Simulation summary

HISS run on Pb5S4Te (space group I-4m2) finished: average electron effective mass = 0.68 m_e
mBEEF run on YTlGeCl6 (space group P312, trigonal) finished: average electron effective mass = 1.82 m_e
DFT-r2SCAN run on Au2Bi2O2SSe (space group P4mm, tetragonal) finished: average electron effective mass = 0.25 m_e
r²SCAN+D4 run on BaCa2SiO5 (space group P-42m) finished: average electron effective mass = 0.44 m_e